Calculated properties

amorphous InGaZnO4 by G₀W₀@r²SCAN (remark: a learned potential made the glass; larger cells give narrower gaps) => theoretical band gap with tail states 2.95 eV